Simulation summary

We ran rev-vdW-DF2 on r2SCAN+rVV10 geometries on the reaction Ge-S + H2S → Ge-SH + H-S of one molecule with one Ge-S bond in GeS2 glass (one site picked for a low-lying product, d(Ge–S) = 2.42 Å, ∠Ge–S–Ge = 89°, attacked Ge bound to 2 S, leaving S to 2 Ge) (remark: not checked against measurements; a learned potential made the glass) and found that its energy of the molecule beside the bond before it reacts (relative to the free gas and the empty glass) is 0.40 eV.
When GaN(0001) carrying 0.75 F per outermost Ga atom, with 1.0 N/nm² each replaced by 3 F (simulation cell with a 1.05 nm² cross-section parallel to the surface) is calculated with r2SCAN+rVV10 (remark: a rebuilt layer, which a real surface needn't reach; the polar slab has an unscreened field), the shift of the vacuum level from the unmodified surface (against the potential deep in the slab) is -0.47 eV.
We ran hybrid DFT (HSE06) on a regular Si atom (as a self-trapping site) near the interface of monoclinic HfO2(001) on amorphous SiO2 (0.6 Å into the amorphous SiO2 from interface 1, at a site bonded to 4 O) (remark: one site in one model; the carrier is trapped on other atoms nearby; involves a charge at which the stack's own anions bond to each other; this method missed its lab check) and found that its effective correlation energy U (charge +1) is -0.35 eV.
When Te on As's site next to a vacancy of Ga in zinc-blende GaAs in F-43m (net spin 2 μB at charge 0 and 1 μB at charge -1) is calculated with HISS (remark: such values missed their lab check), the vertical emission energy if radiative (electron capture at charge 0) is 1.02 eV, the vertical photoionization energy (electron release from charge -1) is 1.46 eV, the vertical emission energy if radiative (hole capture at charge -1) is 0.25 eV and the vertical photoionization energy (hole release from charge 0) is 0.69 eV.
We ran r2SCAN+rVV10 + harmonic transition-state theory on rescaled r2SCAN geometries and vibrations on F migration by the interstitial mechanism in ZrSi2 in Cmcm (in the slowest direction, along [010]) (remark: not checked against measurements; most of the impurity would be trapped at vacancies, so a measured diffusivity would be lower) and found that its log10 of the diffusivity in m²/s (100 °C) is -25.5, its log10 of the diffusivity in m²/s (400 °C) is -16.7, its log10 of the diffusivity in m²/s (800 °C) is -12.6, its activation energy of diffusion (Arrhenius slope at 400 °C) is 1.47 eV and its log10 of the diffusion prefactor D0 in m²/s (400 °C) is -5.7.
We ran r2SCAN ΔSCF on r2SCAN+rVV10 geometries on a surface Hf atom (bonded to 6 O, and to C of the adsorbate; 1.3 Å below the adsorbate-free surface's top heavy atom; one of 3 alike) beside intact adsorbed MgCp2 on clean monoclinic HfO2(-111) surface (adsorption density 0.76 nm⁻²) (remark: its lab check passed, but had no case like this; partly dissociated, with a bond stretched by over 18%; less sure for a transition metal in a compound) and found that its core-level Hf 4f7/2 binding-energy shift (relative to the substrate's own line) is 0.09 eV, its initial-state part of the Hf 4f7/2 shift (relative to the substrate's own line) is 0.16 eV and its final-state (screening) part of the Hf 4f7/2 shift (relative to the substrate's own line) is -0.07 eV.
When decomposition of SiH3N(CH3)2* to N(CH3)2* + SiH3* on t-MoSi2(112) with Si termination and a precoverage of 8.1 CO/nm² (1.24 nm² of surface per periodic cell) is calculated with harmonic transition-state theory on optB88-vdW//rev-vdW-DF2 (remark: the same calculation in rev-vdW-DF2 missed its lab check on clean surfaces' barriers; the surface itself rearranges; the layer rearranges into a lower form than its reference; the layer has a lower arrangement that the search missed; counts from the reactant's rearranged layer; the top may be too high, as its layer is in a higher form than the reactant's; may include a further rebuilding of the surface; may be too fast, as any rise to the separated fragments isn't counted), the log10 of the forward rate constant in s⁻¹ (200 °C) is -18.9, the log10 of the forward rate constant in s⁻¹ (300 °C) is -13.9 and the log10 of the forward rate constant in s⁻¹ (400 °C) is -10.3.
We ran DFT-PBEsol on lattice diffusion of O in W (remark: the same calculation in r2SCAN missed its lab check) and found that its migration barrier of the interstitial O is 0.20 eV.